r²SCAN+rVV10 gives titanium tritelluride (P21/m, #11) (non-spin-polarized) an average volume per atom of 27.2 Å³ per atom.